| Formula | Space group | System | Functional | Remark | Highest stable charge [e] | Lowest stable charge [e] |
|---|---|---|---|---|---|---|
| Si2CN4 | Aea2 | arsenic dopant on a carbon site | r²SCAN with HSE06 band edges | a further charge may be stable; this method missed its lab check | 0.00 | -1 |